DFT results

Q: What does PBEsol give for the band of the Si-O stretch of OH bonded to Si (mixed with the motion of the slab's own bonds; bend of OH bonded to Si; the higher in wavenumber of 2 such; 6 modes per cell) at the reacting site before the step O-MoOCl3* + H2O → O-MoOCl2(OH)* + HCl (earlier: MoOCl4 binds at O-H and loses Cl as HCl) on α-cristobalite SiO2(101) with 4.9 single silanols per nm² (1.6 nm² cell) (remark: not checked against measurements; rough, from few k-points)?
A: The infrared intensity (per cell, summed over both in-plane directions) is 530 km/mol.

Task: estimate the r2SCAN+rVV10 result for the etch step *PH + HCl(g) → Cl (on 1 In) + *PH-H (HCl splitting its H-Cl bond; once the site has reacted with 1 HCl) on clean (110) facet of InP (1.47 nm² cell) (remark: not checked against measurements; a barrierless path may exist).
Answer: activation barrier (from the adsorbed state) 0.84 eV, transition-state energy (relative to the separated reactants) -0.05 eV and reverse barrier 0.51 eV